The band of the O-H stretch of hydrogen-bonded OH bonded to two Al (the lower in wavenumber of 2 such; 3 modes per cell) at the reacting site before the step O-SiMe3* + ZnEt2 → O-ZnEt* + SiMe3Et (earlier: SiMe3(NMe2) binds at O-H and loses NMe2 as HNMe2) on hydroxylated alpha-Al2O3 (0001) carrying 15.3 × 10¹⁴ bridging OH/cm² (cell area 1.4 nm²) was studied in rev-vdW-DF2, where its ⟨d⟩ of the stretching bonds equals 0.985 angstrom.